Crystal & Space group & experiment & Functional & Result \\
\hline
Zn3BeS4 & I-42m & - & r2SCAN & density 3.81 g/cm3; E_compound − E_competing phases 12 meV/atom; cohesive energy 3.53 eV per atom \\
CeNi(BO3)2 & R-3 & - & r2SCAN+U & density 4.95 g/cm3; E_compound − E_competing phases 29 meV/atom \\
Ta3O8 & Pmc21 & - & HSE06 & density 7.55 g/cm3; E_compound − E_competing phases 117 meV/atom \\
HfVSi & P4/nmm & - & r2SCAN & density 9.00 g/cm3; E_compound − E_competing phases -85 meV/atom; cohesive energy 6.02 eV per atom; total DOS at the Fermi energy 0.39 per eV per atom \\
Zr4AsTe5 & C2/m & - & r2SCAN & density 6.45 g/cm3; E_compound − E_competing phases 27 meV/atom; cohesive energy 4.80 eV per atom; total DOS at the Fermi energy 0.36 per eV per atom \\
Mg40Zn7GeN32 & Imm2 & - & r2SCANh & density 3.33 g/cm3; E_compound − E_competing phases 143 meV/atom \\
Fe6CoSi & P4/mmm & - & r2SCAN & density 7.68 g/cm3; E_compound − E_competing phases 29 meV/atom; cohesive energy 4.82 eV per atom; total DOS at the Fermi energy 0.53 per eV per atom \\
Sr5BeNb36O96 & Pm & - & r2SCAN & density 4.92 g/cm3; E_compound − E_competing phases 22 meV/atom; cohesive energy 6.70 eV per atom \\
Y3Ni2In3 & P-62m & - & r2SCAN & density 6.86 g/cm3; E_compound − E_competing phases 47 meV/atom; cohesive energy 4.14 eV per atom; total DOS at the Fermi energy 0.65 per eV per atom \\
cubic yttrium oxide & - & density 5.04 g/cm³ (bixbyite), cohesive energy 6.92 eV per atom & r2SCAN & density 5.02 g/cm3; E_compound − E_competing phases -550 meV/atom; cohesive energy 7.22 eV per atom \\
Y11Mg9Co4 & Cmmm & - & r2SCAN & density 3.99 g/cm3; E_compound − E_competing phases 19 meV/atom; cohesive energy 3.42 eV per atom; total DOS at the Fermi energy 0.74 per eV per atom \\
CaPdIn4 & Cmcm & - & r2SCAN+rVV10 & density 7.22 g/cm3; E_compound − E_competing phases 10 meV/atom; cohesive energy 3.41 eV per atom; total DOS at the Fermi energy 0.31 per eV per atom \\
La2Pd4Cu3 & C2/m & - & r2SCAN & density 9.31 g/cm3; E_compound − E_competing phases 69 meV/atom; cohesive energy 4.52 eV per atom; total DOS at the Fermi energy 0.50 per eV per atom \\
TiNbTc2 & Fm-3m & - & r2SCAN & density 9.08 g/cm3; E_compound − E_competing phases -9 meV/atom; cohesive energy 6.43 eV per atom; total DOS at the Fermi energy 0.77 per eV per atom \\
Ca7Pd8InTe8O48 & P1 & - & r2SCANh & density 5.53 g/cm3; E_compound − E_competing phases 14 meV/atom \\
La3MgBi5 & P63/mcm & - & r2SCAN+rVV10 & density 9.06 g/cm3; E_compound − E_competing phases 46 meV/atom; cohesive energy 3.92 eV per atom; total DOS at the Fermi energy 0.57 per eV per atom \\
AgIn2AsTe2 & I-4m2 & - & r2SCAN+rVV10 & density 5.85 g/cm3; E_compound − E_competing phases 12 meV/atom; cohesive energy 3.08 eV per atom \\
La2Be2O5 & C2/c & density 6.061 g/cm³ (monoclinic, single crystal, X-ray density, X-ray diffraction) & r2SCAN & density 6.07 g/cm3; E_compound − E_competing phases 10 meV/atom; cohesive energy 6.66 eV per atom \\
Sr16AlGe7O32 & P1 & - & r2SCANh & density 4.89 g/cm3; E_compound − E_competing phases 14 meV/atom \\
Ga4GeAs2Te & I-42m & - & r2SCAN+rVV10 & density 5.37 g/cm3; E_compound − E_competing phases 15 meV/atom; cohesive energy 3.41 eV per atom \\
Cs2NbF6 & P-3m1 & - & r2SCAN & density 4.53 g/cm3; E_compound − E_competing phases -15 meV/atom; cohesive energy 4.73 eV per atom \\
Zn3Mo2O9 & P21/m & - & r2SCAN & density 4.31 g/cm3; E_compound − E_competing phases 8 meV/atom; cohesive energy 4.87 eV per atom \\
Sc2Hf4SnSb & Amm2 & - & r2SCAN & density 9.39 g/cm3; E_compound − E_competing phases 2 meV/atom; cohesive energy 5.46 eV per atom; total DOS at the Fermi energy 0.80 per eV per atom \\
LaBO3 & Pnma & LaBO3 (high-temperature monoclinic, P21/m): density 5.12 g/cm³ (X-ray density) & r2SCAN+rVV10 & density 5.36 g/cm3; E_compound − E_competing phases -64 meV/atom; cohesive energy 7.21 eV per atom \\
CoNi6Cu & R-3m & - & r2SCAN & density 9.25 g/cm3; E_compound − E_competing phases 23 meV/atom; cohesive energy 4.55 eV per atom; total DOS at the Fermi energy 1.16 per eV per atom \\
α-gallium oxyhydroxide & Pnma & density 5.23 g/cm³ (orthorhombic, 298 K) & r2SCAN & density 5.20 g/cm3; E_compound − E_competing phases -13 meV/atom; cohesive energy 4.44 eV per atom \\
La3Ag3Bi4 & I-43d & - & r2SCAN & density 9.26 g/cm3; E_compound − E_competing phases 45 meV/atom; cohesive energy 3.71 eV per atom \\
VW3 & Fm-3m & - & r2SCAN & density 16.44 g/cm3; E_compound − E_competing phases -2 meV/atom; cohesive energy 7.24 eV per atom; total DOS at the Fermi energy 0.39 per eV per atom \\
AcPdSi & P63/mmc & - & r2SCAN & density 8.26 g/cm3; E_compound − E_competing phases -26 meV/atom; cohesive energy 5.02 eV per atom; total DOS at the Fermi energy 0.67 per eV per atom \\
alpha-thorium dicarbide & - & density 8.96 g/cm³ (monoclinic), cohesive energy 7.35 eV per atom (monoclinic, atomization energy from thermochemical data at 298 K) & r2SCAN & density 9.05 g/cm3; E_compound − E_competing phases -77 meV/atom; cohesive energy 7.45 eV per atom; total DOS at the Fermi energy 0.34 per eV per atom \\
akimotoite (magnesium metasilicate) & R-3 & density 3.82 g/cm³ (ilmenite, single crystal) & r2SCAN & density 3.81 g/cm3; E_compound − E_competing phases 109 meV/atom; cohesive energy 5.94 eV per atom \\
Ta2Cr3Si & P63/mmc & - & r2SCAN & density 11.13 g/cm3; E_compound − E_competing phases 22 meV/atom; cohesive energy 5.46 eV per atom; total DOS at the Fermi energy 0.31 per eV per atom \\